DFT results

When ε-GaSe (0001) covered by rutile RuO2 (100), coincidence cell 2 is calculated with r2SCAN+rVV10 with HSE06 band edges (remark: this method failed a lab check: a barrier's change between two metals on one substrate), the n-type Schottky barrier height is 1.63 eV and the p-type Schottky barrier height is 0.147 eV.

We ran r2SCAN+rVV10 on Fm-3m SrO(100) on R-3 ZnTiO3(0001) and found that its work of separation per unit area is 1.22 J m⁻², its smallest cross-interface atomic separation is 1.91 Å and its interface dipole potential step ΔV is -0.808 eV.

When the cubic CsBr (110)/orthorhombic SrN6 (011) heterojunction is calculated with r2SCAN+rVV10 with HSE06 band edges, the valence-band offset (CsBr minus SrN6) is -0.228 eV and the conduction-band offset (CsBr minus SrN6) is 0.424 eV.

We ran r2SCAN on NiTi2Te4(11-2) surface (C2/m) and found that its E_surf is 0.30 J m⁻².

We ran r2SCAN+rVV10 on Ta4CN (P21/c) and found that its work of adhesion to Cu(111) (r2SCAN+rVV10) is 3.25 J m⁻², its interfacial energy γ with the copper (111) surface calculated using r2SCAN+rVV10 is 1.68 J m⁻² and its wetting ratio with the copper (111) surface calculated using r2SCAN with the rVV10 van der Waals correction is 0.87.

We ran r2SCAN+rVV10 on fluorite CaF2 (110) deposited on orthorhombic CaBr2 (110), coincidence cell 2 and found that its work of separation per unit area is 0.593 J m⁻², its smallest cross-interface atomic separation is 2.13 Å and its interface dipole potential step ΔV is -2.46 eV.

When I4/mcm Cr5B3(101) on P-4m2 AlGaAs2(112) [zincblende (110)] is calculated with r2SCAN+rVV10 with HSE06 band edges (remark: this method failed a lab check: a barrier's change between two metals on one substrate), the n-type Schottky barrier height is 0.945 eV and the p-type Schottky barrier height is 0.805 eV.

When the cubic SrS (100)/trigonal BaMg2P2 (10-11) heterojunction is calculated with r2SCAN+rVV10 with HSE06 band edges, the valence-band offset (SrS minus BaMg2P2) is -1.42 eV and the conduction-band offset (SrS minus BaMg2P2) is 0.243 eV.

When the tetragonal SnO2 (110)/orthorhombic CaSO4 (100) heterojunction is calculated with r2SCAN+rVV10 with HSE06 band edges, the valence-band offset (SnO2 minus CaSO4) is 0.323 eV and the conduction-band offset (SnO2 minus CaSO4) is -5.04 eV.

We ran r2SCAN+rVV10 on rhombohedral RbLuSe2 (0001) deposited on cubic BaSnO3 (100) and found that its work of separation per unit area is 0.718 J m⁻², its smallest cross-interface atomic separation is 2.90 Å and its interface dipole potential step ΔV is -2.98 eV.

We ran r2SCAN+rVV10 on Ce (001)/CaO (001) and found that its vertical distance across the interface is 2.73 Å.

We ran an estimate of the branch point (r2SCAN) on TlInO2(OH)2 (Pm) and found that its branch-point energy relative to the valence band maximum is 2.70 eV.

We ran r2SCAN+rVV10 with HSE06 band edges on the cubic Li2S (110)/cubic Ge (110) heterojunction, coincidence cell 3 and found that its valence-band offset (Li2S minus Ge) is -3.22 eV and its conduction-band offset (Li2S minus Ge) is 0.430 eV.

We ran r2SCAN+rVV10 on rock-salt KF (100) deposited on rhombohedral RbTbS2 (10-14) and found that its work of separation per unit area is 0.420 J m⁻², its smallest cross-interface atomic separation is 2.25 Å and its interface dipole potential step ΔV is -1.79 eV.

When SrLa4AcGa5HfO18 (P3) is calculated with r2SCAN, the E_f is -3.06 eV per atom.

When the InGaSb (In fraction 0.3125)/In0.25Al0.375Ga0.375Sb interface, pseudomorphic on In0.125Al0.875Sb(001) is calculated with HSE06 + SOC, the conduction-band offset (In0.25Al0.375Ga0.375Sb minus In0.3125Ga0.6875Sb) is 0.401 eV, the valence-band offset (In0.3125Ga0.6875Sb minus In0.25Al0.375Ga0.375Sb) is 0.177 eV, the calculated Eg(In0.3125Ga0.6875Sb) is 0.299 eV and the calculated Eg(In0.25Al0.375Ga0.375Sb) is 0.878 eV.

When cubic SrF2 (111) deposited on hexagonal InN (0001)A is calculated with r2SCAN+rVV10, the work of separation per unit area is 0.758 J m⁻² and the smallest cross-interface atomic separation is 2.18 Å.

When hcp Lu (0001) deposited on rock-salt MgO (100) is calculated with r2SCAN+rVV10, the smallest cross-interface atomic separation is 2.28 Å and the interface dipole potential step ΔV is 2.34 eV.

When cubic NaBr (100) deposited on hexagonal BaAgSb (0001), coincidence cell 2 is calculated with r2SCAN+rVV10, the work of separation per unit area is 0.316 J m⁻², the smallest cross-interface atomic separation is 3.21 Å and the interface dipole potential step ΔV is 0.945 eV.

When Er2Ta3Ir15 (P4/mmm) is calculated with r2SCAN, the volume is 15.3 Å³/atom.

When the cubic CaO (100)/hexagonal SrIn2P2 (0001) heterojunction is calculated with r2SCAN+rVV10 with HSE06 band edges, the valence-band offset (CaO minus SrIn2P2) is -3.42 eV and the conduction-band offset (CaO minus SrIn2P2) is 0.886 eV.

We ran HSE06 + SOC on the GeSn (Sn fraction 0.125)/Si interface, pseudomorphic on Si0.25Ge0.75(001) and found that its conduction-band offset (Si minus Ge0.875Sn0.125) is -0.622 eV, its valence-band offset (Ge0.875Sn0.125 minus Si) is 0.910 eV and its calculated Eg(Si) is 0.627 eV.

When Ga4Ti3O12 (C2/m) (partner: Cu(001)) is calculated with r2SCAN+rVV10, the work of adhesion to Cu(001) (r2SCAN+rVV10) is 0.92 J m⁻² and the wetting ratio with the copper (001) surface calculated using r2SCAN with the rVV10 van der Waals correction is 0.22.

When the rhombohedral CdCl2 (0001)/trigonal TiS2 (0001) heterojunction, coincidence cell 2 is calculated with r2SCAN+rVV10 with HSE06 band edges, the valence-band offset (CdCl2 minus TiS2) is -2.66 eV and the conduction-band offset (CdCl2 minus TiS2) is 1.58 eV.

We ran r2SCAN+rVV10 with HSE06 band edges on cubic Mg3NF3 (100) covered by hexagonal NbAu2 (11-20) (remark: this method failed a lab check: a barrier's change between two metals on one substrate) and found that its n-type Schottky barrier height is 2.45 eV and its p-type Schottky barrier height is 3.03 eV.

We ran r2SCAN+rVV10 on Pm-3m LuPd(110) on P63/mmc Hf2S(0001) and found that its work of separation per unit area is 2.92 J m⁻², its smallest cross-interface atomic separation is 2.68 Å and its junction contact potential is -0.964 eV.

We ran r2SCAN+rVV10 on fcc Al (111) deposited on cubic BaF2 (111) (remark: this method failed a lab check: work of separation) and found that its work of separation per unit area is 0.455 J m⁻².

We ran r2SCAN+rVV10 with HSE06 band edges on R-3c GaF3(10-14) on Fd-3m ZnAl2S4(110) and found that its valence-band offset (GaF3 minus ZnAl2S4) is -4.86 eV and its conduction-band offset (GaF3 minus ZnAl2S4) is -0.513 eV.

We ran r2SCAN+rVV10 on Au(111) on TeO2(101) (paratellurite structure) (remark: this method failed a lab check: a work of adhesion's change between two substrates) and found that its interface separation energy is 0.540 J m⁻², its adhesion energy Wad (capped at twice the metal's surface energy) is 0.540 J m⁻² and its Young's contact angle is 124 °.

We ran r2SCAN on argutite (GeO2) and found that its density ρ is 6.22 g/cm³, its formation energy with respect to competing phases is -472 meV/atom and its E_coh is 5.00 eV per atom. In the lab, GeO2 (P42/mnm) shows a density of 6.24 g/cm³ (tetragonal) and a cohesive energy of 340.9 kcal/mol (rutile).

When the AlGaN (Al fraction 0.625)/GaN interface, pseudomorphic on Al0.625Ga0.375N(0001) is calculated with HSE06 + SOC, the conduction-band offset (GaN minus Al0.625Ga0.375N) is -0.756 eV, the calculated Eg(Al0.625Ga0.375N) is 4.61 eV and the calculated Eg(GaN) is 3.29 eV.

We ran r2SCAN on Li3Zn2Be8B3O16(104) surface (P-4) and found that its E_surf is 1.26 J m⁻².